Simulation summary

HSE06 hybrid DFT predicts that monoclinic ScBiSiO<sub>5</sub> (space group No. 14) has a computed band-gap energy of 5.29 eV.
r2SCAN meta-GGA gives tetragonal Pd<sub>15</sub>LaCa<sub>4</sub> (space group No. 123) an average volume per atom of 17.4 Å^3/atom.
r2SCAN meta-GGA predicts that orthorhombic Zn<sub>2</sub>Rh<sub>4</sub>Hf (space group No. 65) has a formation enthalpy of -0.57 eV atom⁻¹.
HSE06 hybrid DFT gives monoclinic GaMnO<sub>3</sub> (space group No. 4) an average volume per atom of 10.5 Å^3/atom.